{"compound": "intermetallic Cu2NiPd4", "space_group": "C2/m, No. 12", "method": "r²SCAN", "volume [Å³ per atom]": 14}
{"compound": "VOF3", "space_group": "P2_1/c, No. 14", "system": "2D sheet, 2 layers", "method": "r²SCAN", "electron affinity [eV]": 6.4}
{"compound": "Hf4Zn5GaAl6", "space_group": "Cm", "system": "far pair", "method": "AM05", "remark": "doubtful: the average over energy may be far from the value at the Fermi level itself, and can even change the other way", "density of states within about 0.4 eV of the Fermi level [states/eV per atom]": 0.277}
{"compound": "Hf2ZrSnSe8 (hafnium zirconium tin selenide)", "space_group": "P2/m, No. 10", "system": "neutral Li(i), 24-atom cell, from the pure elements", "method": "optB88-vdW", "remark": "doubtful: it includes the strain energy of another functional's geometry", "defect formation energy [eV]": -2.1}
{"compound": "Cs2LiSb (cesium lithium antimonide)", "space_group": "Cmcm, No. 63", "method": "PET-OMat-S (machine-learned potential)", "energy of formation [eV per atom]": -0.5}
{"compound": "Hf3ZrO2 (hafnium zirconium oxide)", "space_group": "C2/m, No. 12", "method": "MACE-MPA-0 (machine-learned potential)", "energy of formation [eV per atom]": -1.9}
{"compound": "AgCuF6", "space_group": "R-3", "method": "SevenNet-0+D3(BJ) (machine-learned potential)", "lowest optical phonon at the zone centre (negative if imaginary) [cm⁻¹]": 97.04}
{"compound": "NbMo3Se4Te4", "space_group": "P3m1, No. 156", "method": "rVV10", "density of states within about 0.4 eV of the Fermi level [states/eV per atom]": 0.362, "shear modulus (Hill average) [GPa]": 25.42, "Young's modulus (Hill average) [GPa]": 63.86, "elastic constant C11 [GPa]": 124.9, "elastic constant C12 [GPa]": 37.16, "elastic constant C13 [GPa]": 13.85}